DFT results

## ordered Mg0.4Cd0.6Se0.6Te0.4 in R3m, -3.6% strain applied along the [0001] axis
PBEsol results
theoretical VBM–CBM gap: 0.43 eV

## CaF6Ge in R-3m
PBEsol+D3 results
theoretical VBM–CBM gap: 4.96 eV

## ordered Rb0.2Cs0.4K0.4F in C2/m
r²SCAN0 results
theoretical VBM–CBM gap: 8.79 eV

## cesium zinc antimonide (Cs4ZnSb2) in R-3m, in the unit cell of Fr4ZnSb2
B1WC results
theoretical VBM–CBM gap: 1.64 eV

## TaNb2Mo3 intermetallic in P2/m
HSE06 results
theoretical VBM–CBM gap: 0.00 eV

## strontium calcium cadmium sulfide (SrCaCdS3) in C2/c, in the unit cell of SrCaMgS3
M08-HX results
theoretical VBM–CBM gap: 5.78 eV

## ordered Si1.5Ge1.5N4 in R-3m
HSE06 results
theoretical VBM–CBM gap: 3.03 eV

## GeCl2 in P212121
HSE06 results
theoretical VBM–CBM gap: 3.31 eV

## gold rhodium sulfide (AuRhS2) in R-3m
CAM-B3LYP results
theoretical VBM–CBM gap: 4.31 eV

## SSe5Zr3 in P3m1
HSE06+D3(BJ) results
theoretical VBM–CBM gap: 0.68 eV

## ordered Zn2AsI0.5Br0.5 in I-4, +1.6% equibiaxial strain in (100)
GW (G0W0@HSE06) results
theoretical VBM–CBM gap: 2.53 eV

## WV2Cr intermetallic in P4mm
HSE06 results
theoretical VBM–CBM gap: 0.00 eV

## CSi3 in P-6m2
sX-LDA results
theoretical VBM–CBM gap: 0.00 eV

## Ti5MoAl2C4 in P-3m1
HSE06 results
theoretical VBM–CBM gap: 0.00 eV

## LaGa3Al4 in P4/mmm
r2SCAN results
theoretical VBM–CBM gap: 0.00 eV

## orthorhombic BaSi2 in Pnma
SG4 results
theoretical VBM–CBM gap: 0.60 eV
experiment: band gap 1.3 eV